[r2SCAN meta-GGA] Hf [#194], solute Pd atoms (remark: this method missed its lab check): activation energy for interstitial diffusion at equilibrium, referenced to the most stable site = 2.26 eV
[optB86b-vdW on r2SCAN geometries] titanium silicide Ti5Si3 [#193], solute Ga atoms, element-rich limits at μi = μi(pure element) or where a vacancy formation energy reaches zero, other compounds neglected (remark: not checked against measurements): activation energy for interstitial diffusion at equilibrium under Ti-rich conditions, referenced to the most stable site = 3.47 eV, activation energy for interstitial diffusion at equilibrium under Si-rich conditions, referenced to the most stable site = 1.90 eV
[optB86b-vdW on r2SCAN geometries] titanium carbide TiC [#225], solute Li atoms, element-rich limits at μi = μi(pure element) or where a vacancy formation energy reaches zero, other compounds neglected (remark: not checked against measurements): activation energy for interstitial diffusion at equilibrium under Ti-rich conditions, referenced to the most stable site = 1.53 eV, activation energy for interstitial diffusion at equilibrium under C-rich conditions, referenced to the most stable site = 1.53 eV
[RPBE on r2SCAN geometries] niobium silicide NbSi2 [#180], solute Ge atoms, element-rich limits at μi = μi(pure element) or where a vacancy formation energy reaches zero, other compounds neglected (remark: not checked against measurements): activation energy for interstitial diffusion at equilibrium under Nb-rich conditions, referenced to the most stable site = 4.80 eV, activation energy for interstitial diffusion at equilibrium under Si-rich conditions, referenced to the most stable site = 4.01 eV
[optB86b-vdW on r2SCAN geometries] titanium silicide TiSi2 [#63], solute Mn atoms, element-rich limits at μi = μi(pure element) or where a vacancy formation energy reaches zero, other compounds neglected (remark: not checked against measurements): activation energy for interstitial diffusion at equilibrium under Ti-rich conditions, referenced to the most stable site = 4.58 eV, activation energy for interstitial diffusion at equilibrium under Si-rich conditions, referenced to the most stable site = 4.03 eV
[PBEsol on r2SCAN geometries] tantalum nitride TaN [#189], solute Pt atoms, element-rich limits at μi = μi(pure element) or where a vacancy formation energy reaches zero, other compounds neglected (remark: not checked against measurements; may not be converged with the cell's size; this route is in doubt): activation energy for interstitial diffusion at equilibrium under Ta-rich conditions, referenced to the most stable site = 6.67 eV, activation energy for interstitial diffusion at equilibrium under N-rich conditions, referenced to the most stable site = 9.36 eV
[RPBE on r2SCAN geometries] WC [P-6m2], dissolved Au, rich limits set by the pure elements or spontaneous vacancies, ignoring other compounds (remark: not checked against measurements): activation energy for interstitial diffusion at equilibrium under W-rich conditions, referenced to the most stable site = 10.17 eV, activation energy for interstitial diffusion at equilibrium under C-rich conditions, referenced to the most stable site = 10.58 eV
[PBEsol on r2SCAN geometries] molybdenum silicide Mo3Si [#223], solute Ti atoms, element-rich limits at μi = μi(pure element) or where a vacancy formation energy reaches zero, other compounds neglected (remark: not checked against measurements): activation energy for interstitial diffusion at equilibrium under Mo-rich conditions, referenced to the most stable site = 8.38 eV, activation energy for interstitial diffusion at equilibrium under Si-rich conditions, referenced to the most stable site = 8.87 eV